Calculated properties

| compound | space group | theory | remark | me* [m_e] |
|---|---|---|---|---|
| ordered SrHf0.5Ti0.5O3 | P4mm, #99 | r2SCAN | doubtful | 0.74 |
| NaCa4AsO3 | P-6m2, #187 | r2SCAN | - | 0.37 |